First-principles data

Task: estimate the DD-PBE0 + transition-state theory with r²SCAN prefactors result for two H trapped at one O vacancy in amorphous In–Zn–O with an In:Zn cation ratio of 1:1 (mean over sites) (remark: a learned potential made the glass; not checked against measurements; a larger cell would probably lower r2SCAN's barrier at most sites).
Answer: common logarithm of the lowest-barrier rate per second for two H on metal sites combining into H₂, q = 0, 100 °C -3.7, common logarithm of the lowest-barrier rate per second for two H on metal sites combining into H₂, q = 0, 250 °C 1.1 and common logarithm of the lowest-barrier rate per second for two H on metal sites combining into H₂, q = 0, 400 °C 3.7

Task: estimate the r²SCAN + transition-state theory result for H_i defect in amorphous In-Ga oxide, cation ratio In:Ga = 1:1 (mean over sites) (remark: a learned potential made the glass; not checked against measurements; in r2SCAN it would probably ionise first at some sites).
Answer: log10 of the hop rate (s⁻¹) for the lowest-barrier H jump between metal atoms, charge state -1, 100 °C 2.6, log10 of the hop rate (s⁻¹) for the lowest-barrier H jump between metal atoms, charge state -1, 250 °C 5.7 and log10 of the hop rate (s⁻¹) for the lowest-barrier H jump between metal atoms, charge state -1, 400 °C 7.3

Task: estimate the HISS + transition-state theory with r²SCAN prefactors result for two H trapped at one O vacancy in amorphous In–Ga–Zn–O with an In:Ga:Zn cation ratio of 1:4:1 (mean over sites) (remark: a learned potential made the glass; not checked against measurements).
Answer: log10 of the hop rate (s⁻¹) for the lowest-barrier H jump between metal atoms, charge state 0, 100 °C -0.3, log10 of the hop rate (s⁻¹) for the lowest-barrier H jump between metal atoms, charge state 0, 250 °C 3.5 and log10 of the hop rate (s⁻¹) for the lowest-barrier H jump between metal atoms, charge state 0, 400 °C 5.6

Q: What does HSE06 (relaxed in HSE06) + transition-state theory with r²SCAN prefactors give for two H trapped at one O vacancy in amorphous In–Ga–Zn–O with an In:Ga:Zn cation ratio of 2:1:2 (mean over sites) (remark: a learned potential made the glass; not checked against measurements; a larger cell would probably lower r2SCAN's barrier at some sites)?
A: The common logarithm of the lowest-barrier rate per second for two H on metal sites combining into H₂, q = 0, 100 °C is -7.3, the common logarithm of the lowest-barrier rate per second for two H on metal sites combining into H₂, q = 0, 250 °C is -1.4 and the common logarithm of the lowest-barrier rate per second for two H on metal sites combining into H₂, q = 0, 400 °C is 1.9.